At the PBE level, Mg$_{2}$Cd$_{2}$SeTe$_{3}$ in Amm2 (+1% uniaxial strain along [001]) shows a d$_{max}$ from Cd to its first coordination shell of 2.859 Å and an average lateral strain of -0.382 %. At the PBEsol level, RbYCdN2 in P222 (+2.4% biaxial strain in the (100) plane) shows a d$_{max}$ from Cd to its first coordination shell of 2.383 Å and a strain perpendicular to the (100) plane of -0.262 %. At the PBEsol level, Cd$_{3}$S$_{2}$Se in P2/m (-1.6% biaxial strain in the (001) plane) shows a d$_{max}$ from Cd to its first coordination shell of 2.782 Å and a strain perpendicular to the (001) plane of 1.545 %. At the r2SCAN level, BeCd$_{4}$Se$_{2}$Te$_{3}$ in Cm (+1% uniaxial strain along [001]) shows a d$_{max}$ from Cd to its first coordination shell of 2.846 Å and an average lateral strain of -0.391 %. At the PBE level, Pb$_{5}$CdTe$_{6}$ (lead cadmium telluride) in C2/m (+1.5% uniaxial strain along [010]) shows a d$_{max}$ from Cd to its first coordination shell of 3.141 Å and an average lateral strain of -0.466 %. At the PBEsol level, CdZrNi2In in Cmmm (-1% uniaxial strain along [001]) shows a d$_{max}$ from Cd to its first coordination shell of 2.719 Å. At the r2SCAN level, CdHgS2 in Cm (-0.5% uniaxial strain along [100]) shows a d$_{max}$ from Cd to its first coordination shell of 2.553 Å and an average lateral strain of 0.188 %. According to PBE, Mg$_{2}$Cd$_{2}$S$_{3}$Se in Cmmm (-1% biaxial strain in the (010) plane) has a d$_{max}$ from Cd to its first coordination shell of 2.773 Å and a strain perpendicular to the (010) plane of 0.752 %. According to r2SCAN, Pb3Cd2Se5 in C2/m (+1% biaxial strain in the (001) plane) has a d$_{max}$ from Cd to its first coordination shell of 3.068 Å and a strain perpendicular to the (001) plane of -0.707 %. According to PBE, Cd4SSeTe2 in Pm (at 0.5 GPa) has a d$_{max}$ from Cd to its first coordination shell of 2.853 Å and a relative volume change of -1.180 %. At the r2SCAN level, Cd2STe in Cm (+2% biaxial strain in the (010) plane) shows a d$_{max}$ from Cd to its first coordination shell of 2.878 Å and a strain perpendicular to the (010) plane of -1.783 %. According to r2SCAN, Cd2Mg2S3Te in Pmmm (at 8 GPa) has a d$_{max}$ from Cd to its first coordination shell of 2.810 Å and a relative volume change of -8.702 %.